First-principles data

amorphous SiO2 with 4.1×10¹⁴ OH/cm², reaction O-H* + MoCl5 → O-MoCl4* + HCl at a full inhibitor layer of methanesulfonic acid (bound by MeSO3H + OH* → CH3SO3* + H2O; 3.4 per nm²), less one molecule per cell,, at a gas pressure of 10 Pa, in a 1.45 nm² simulation cell
functional: transition-state theory on rev-vdW-DF2//r²SCAN+rVV10
remark: not checked against measurements; an unconfirmed saddle; one patch of a glass that a learned potential made; the slab has a lower form; with estimated vibrations
log10 k_fwd (k_fwd in s⁻¹, adsorbed reactant) at 400 °C: 0.0

amorphous In-Ga oxide (In:Ga = 1:2), In atom (with a share of the trapped electrons; neighbours O at 2.22, 2.27, 2.29, 2.31, 2.35 and 2.44 Å; nearest metal Ga at 2.62 Å; 2.78 Å from the defect) at interstitial H (charge -1; as a hydroxyl; nearest metals Ga at 2.3 Å, Ga at 2.6 Å, Ga at 2.7 Å, In at 2.8 Å and Ga at 3.1 Å)
functional: r²SCAN
remark: a learned potential made the glass; metals trap two of the electrons, and in HSE06 such forms are almost never as stable as charge +1; includes a lasting rearrangement of the glass
change in s-orbital occupation in the atomic sphere relative to the same atom in the defect-free structure: 0.06

gas-phase electron-impact dissociative ionization PtI4 + e⁻ → PtI3⁺ (rearranged) + I + 2e⁻
functional: PBE0-D3(BJ)//ωB97X-D3(BJ)
remark: not checked against measurements; a ground state's spin is unsure
Eth (thermochemical, 0 K): 9.93 eV

gas-phase reaction e + SiHF → SiH + F⁺ + 2e
functional: CCSD(T)//ωB97X-D3(BJ)
remark: not checked against measurements
Eth (thermochemical, 0 K): 23.49 eV

diamond cubic Si, In–Na complex (In_{Si}–Na_{i}), global-minimum configuration found for each charge state
functional: HSE
relaxation volume in charge state 0: 24.6 Å^3
slope of the defect formation energy versus biaxial strain in the (001) plane (tensile positive) for charge state 0: -189 meV/%
strain derivative of the defect formation energy for uniaxial stress along [110] (tensile strain positive), charge state 0, minimum over defect orientations: -97 meV/%
strain derivative of the defect formation energy for uniaxial stress along [110] (tensile strain positive), charge state 0, maximum over defect orientations: -80 meV/%

gaseous CClI3, name: chlorotriiodomethane
functional: ωB97X-D3(BJ)
C–Cl interatomic distance: 1.756 angstrom
central atom–ligand distance d(C–I): 2.123 angstrom
∠Cl–C–I: 110 degrees
θ(I–C–I): 109 degrees

amorphous InGaZnO4 with a low mass density of 5.53 g cm⁻³, Ga atom (bonded to 4 O; 3.37 Å from the defect) at an O vacancy holding two H (charge +2; as one H on metal and a hydroxyl; the missing O was bonded to 4 In; nearest metals In at 2.3 Å, In at 2.3 Å, In at 2.3 Å, In at 2.6 Å and Ga at 3.6 Å)
functional: HSE06 on r²SCAN geometries
remark: such values missed their lab check; a learned potential made the glass
⁷¹Ga C_Q: 20.3 MHz

reaction Rh(acac)3(g) + 9 (CH3)2NNH2(g) → Rh(s) + 9 CH3NCH2(g) + 9 HCN(g) + 6 CO(g) + 39/2 H2(g), acac: acetylacetonate
functional: optB88-vdW//rev-vdW-DF2
remark: this method missed its lab check, putting depositions too far uphill
electronic energy of reaction: 24.57 eV
reaction free energy at 200 °C with each gas at 1 bar: -4.46 eV
reaction free energy at 300 °C with each gas at 1 bar: -9.31 eV
reaction free energy at 400 °C with each gas at 1 bar: -14.20 eV

isolated system of one neutral phosphorus atom and one neutral barium atom, lowest-lying electronic state obtained
functional: scalar-relativistic r²SCAN
ε_HOMO(R = 0.25 Å): -3.76 eV
ε_HOMO(R = 0.3 Å): -2.90 eV
ε_HOMO(R = 0.35 Å): -2.62 eV
ε_HOMO(R = 0.4 Å): -2.76 eV
ε_HOMO(R = 0.45 Å): -2.99 eV
ε_HOMO(R = 0.5 Å): -4.04 eV

α-Si3N4 [P31c], O at the N position, Wyckoff 6c, CN = 3 (Si), d_avg = 1.73 Å, μi = μi(elemental phase)
functional: HSE
remark: not checked against measurements
formation energy with the Fermi level at midgap: -0.62 eV
most stable charge state with the Fermi level at midgap: 1 e
energy of formation for net charge +1 with the electron chemical potential at the VBM: -3.69 eV
energy of formation for net charge -1 with the electron chemical potential at the VBM: 4.53 eV

hydroxylated m-ZrO2(-111) surface (4.5 bridging OH/nm²), reaction C3H9OSi* + H2O → C3H10OSi + OH* at a full inhibitor layer of (dimethylamino)trimethylsilane (bound by SiMe3(NMe2) + H* → SiC3H9* + C2H7N; 3.0 per nm²), cell footprint 1.33 nm²
functional: r²SCAN+rVV10
remark: this method missed its lab check on layers' densities and losses
reaction energy from the separated reactants to the adsorbed products: -0.13 eV
reaction energy between isolated reactants and isolated products: 0.72 eV
energy of desorption of the volatile product: 0.84 eV

polar orthorhombic (Pca21) HfO2 with Y on 6.25% of the cation sites and Nb on 6.25% of the cation sites, (001) film at 0% biaxial strain, one quasi-random Hf28Y2Nb2O64 cell
functional: HSE06 on r²SCAN+rVV10 geometries
remark: not checked against measurements
theoretical electronic band gap (counting any defect levels): 4.66 eV

the gas-phase reaction Sc(OiPr)3 → Sc(OH)(OiPr)2 + propene
functional: CCSD(T)//PBE0-D3(BJ)
remark: not checked against measurements
enthalpy of activation at 298 K (one step): 280.0 kJ mol⁻¹

amorphous Si2N2O functionalized with NH2 at 1.7/nm², OH at 3.4/nm² and NH at 3.4/nm², GeCl4 adsorbed, cell footprint 1.18 nm²
functional: optB88-vdW//r²SCAN+rVV10
remark: not checked against measurements; includes a surface proton's move; one patch of a glass that a learned potential made; the slab has a lower form
energy change on adsorption of the intact molecule (negative if bound): -0.81 eV

gas-phase reaction e + CrO2Br2 → CrOBr2 + O⁺ + 2e
functional: ωB97M-V//ωB97X-D3(BJ)
remark: not checked against measurements; unsure, as CCSD(T) disagrees; the double hybrid and the other functionals disagree
Eth (thermochemical, 0 K): 17.20 eV

Ru(0001), with a quarter layer of O in hcp hollows (2×2), C atom (in CH3; bonded to 3 H, and to Ru of the surface; one of 2 alike) of reacted InMe3 (split into CH3In (on Ru) and 2 × CH3 (on Ru)), coverage 0.99 per nm²
functional: r²SCAN+rVV10
remark: other products may be lower
minimum C–H bond length: 1.09 angstrom
largest bond length d(C–H): 1.10 angstrom
carbon–ruthenium bond distance to the surface: 2.14 angstrom
z coordinate relative to the highest non-hydrogen atom of the slab without adsorbate: 1.0 angstrom

Be-substituted rocksalt MgO (2 Be_Mg per 16-f.u. cell), one quasi-random cell, (111) film clamped to the lattice of VN, space group P1, pseudocubic axes a ≤ b ≤ c, single domain at 0 K and fixed strain
functional: GGA-PBEsol
remark: not checked against measurements; r2SCAN+rVV10 missed a lab check of how strain shifts anatase's soft mode; r2SCAN+rVV10 misses the rise in permittivity seen in real (Be,Mg)O films
out-of-plane polarization change ΔP⊥ under a field of 1 MV/cm applied in the softer sense: 0.80 μC cm⁻²
dielectric energy storage density under 1 MV/cm perpendicular to the film for the softer field sign: 0.40 J/cm³

wurtzite GaN [P6_3mc], Sr at the Ga position, net spin moment: 1 μB for charge 0, 0 μB for charge -1
functional: HISS
ΔQ in the one-dimensional configuration coordinate diagram (0/-1): 2.35 amu^½ Å
peak atomic displacement for the 0/-1 charge-state pair: 0.13 angstrom

hydroxylated monoclinic HfO2(-111), with 2.3 terminal OH and 2.3 bridging OH per nm², N atom (in C4H13HfN2; bonded to 2 C and Hf, and to Hf of the surface) of the adsorbed product of the step O-Hf(NMe2)3* → O-HfH(NMe2)2* + MeN=CH2 (earlier: Hf(NMe2)4 binds at O-H and loses NMe2 as HNMe2), coverage 0.76 per nm²
functional: HSE06 ΔSCF on r²SCAN+rVV10 geometries
remark: not checked against measurements; the product may have lower forms
shift of the nitrogen 1s binding energy from that of nitrogen bonded to 2 C and one Hf in tetrakis(dimethylamino)hafnium vapour: 0.21 eV

amorphous Ga-Zn mixed oxide with a molar Ga-to-Zn ratio of 5:1, O atom (bonded to 3 Ga; 2.40 Å from the defect) at interstitial H (charge -1; as H on metal; nearest metals Ga at 1.5 Å, Ga at 2.0 Å, Ga at 3.2 Å, Zn at 3.3 Å and Ga at 3.6 Å)
functional: r²SCAN
remark: not checked against measurements; a learned potential made the glass; usually not the lowest form at this charge; includes a lasting rearrangement of the glass; without the cell's charged background, about 0.2 eV higher per unit of positive charge; with the core hole its sign may differ
O 1s XPS binding energy shift (initial-state approximation) referenced to the mean of all O sites in the defect-free film: 0.30 eV
initial-state chemical shift of the O 1s XPS binding energy from the same atom's defect-free value: -0.42 eV

the gas-phase dissociative electron attachment e⁻ + AsMe3 → AsMe2 + CH3⁻
functional: r²SCAN-D4//ωB97X-D3(BJ)
remark: not checked against measurements
Eth (thermochemical, 0 K): 2.64 eV

dissociation of adsorbed SiCl2F2 into SiClF2* and Cl* on Si-terminated NbSi2(10-12)
functional: harmonic transition-state theory on RPBE//rev-vdW-DF2
remark: the reactant is unbound in this method, so this means little
log10(kf/s⁻¹) at 200 °C: 5.0
log10(kf/s⁻¹) at 300 °C: 6.3
log10(kf/s⁻¹) at 400 °C: 7.1

clean W(110), reaction SiMe2(C2H4CF3)(NMe2) → C7H15F3NSi* + H* (by C-H scission; SiMe2(C2H4CF3)(NMe2) = (dimethylamino)dimethyl(3,3,3-trifluoropropyl)silane), cell footprint 1.13 nm²
functional: r²SCAN+rVV10
remark: this method missed its lab check on barriers
surface reaction barrier starting from the adsorbed state: 0.32 eV
transition-state energy relative to the separated reactants: -1.22 eV

the reaction Al(C2H5)2F* → Al(C2H5)F* + C2H5* on Al/Co-terminated CoAl(110)
functional: optB88-vdW//rev-vdW-DF2
remark: this method puts whole depositions too far uphill
reaction energy with each species adsorbed separately: -0.30 eV